Calculated properties

gas-phase reaction Ta(iPr)F4 → TaHF4 + propene by r²SCAN-D4//PBE0-D3(BJ) (remark: not checked against measurements; the saddle lies below the separated products) -> Δ‡H at 298 K (one step) 132.6 kJ/mol
gas-phase reaction AlMeCl2 + H2O → AlCl2(OH) + CH4 by ωB97M-V//PBE0-D3(BJ) (remark: not checked against measurements; the reactants first form a complex; the barrier from the reactants' complex may be much higher) -> one-step barrier height in enthalpy at 298 K with respect to the free reactants -9.4 kJ/mol, Gibbs free energy of activation at 298 K and 1 bar (one step, relative to separated reactants) 35 kJ/mol, Gibbs free energy of activation at 500 K and 1 bar (one step, relative to separated reactants) 65 kJ/mol, Gibbs free energy of activation at 700 K and 1 bar (one step, relative to separated reactants) 95 kJ/mol
gas-phase ligand-exchange reaction Al(CH₃)₂Cl + SiH₂Cl₂ → AlH(CH₃)Cl + SiHCl₂CH₃ by ωB97M-V//ωB97X-D3(BJ) (remark: not checked against measurements) -> activation enthalpy ΔH‡ at 298 K for the singlet pathway from isolated reactants 80.0 kJ/mol
the gas-phase reaction TeEt2 + HF → TeEtF + C2H6 by r²SCAN-D4//PBE0-D3(BJ) (remark: not checked against measurements; the barrier from the reactants' complex may be much higher) -> one-step barrier height in enthalpy at 298 K with respect to the free reactants 186.9 kJ/mol
gas-phase reaction SiH3Me + HF → SiH2MeF + H2 by ωB97M-V//PBE0-D3(BJ) (remark: not checked against measurements; the barrier from the reactants' complex may be much higher) -> one-step barrier height in enthalpy at 298 K with respect to the free reactants 119.5 kJ/mol, Gibbs free energy of activation at 298 K and 1 bar (one step, relative to separated reactants) 156 kJ/mol, Gibbs free energy of activation at 500 K and 1 bar (one step, relative to separated reactants) 181 kJ/mol, Gibbs free energy of activation at 700 K and 1 bar (one step, relative to separated reactants) 206 kJ/mol
abstraction RuCl₄(g) + H(g) → RuCl₃(g) + HCl(g) by PW6B95-D3(BJ)//ωB97X-D3(BJ) (remark: the same calculation in ωB97M-V missed its lab check on activation energies; a ground state's spin is unsure; a far lower saddle may exist) -> activation enthalpy at 298 K relative to the separated reactants on the doublet surface -123.3 kJ/mol
gas-phase proton-transfer reaction Co(CH₂CHCH₂)(CO)₃ + HCOOH → Co(HCOO)(CO)₃ + CH₃CHCH₂ by PW6B95-D3(BJ)//ωB97X-D3(BJ) (remark: the same calculation in ωB97M-V missed its lab check on activation energies) -> activation enthalpy at 298 K relative to the separated reactants on the triplet surface 67.1 kJ/mol
gas-phase reaction Al(N(CH3)2)2F → AlH(N(CH3)2)F + CH3NCH2 by PBE0-D3(BJ) (remark: the same calculation in ωB97M-V missed its lab check on main-group barriers; the saddle lies below the separated products) -> one-step enthalpy of activation, 298 K 168.3 kJ/mol, ΔS‡(298 K, 1 bar), single step 9 J/(mol K)